r²SCAN+U predicts that CsNpPuO6 (C2/m) has a net magnetic moment of 0.33 μB/atom.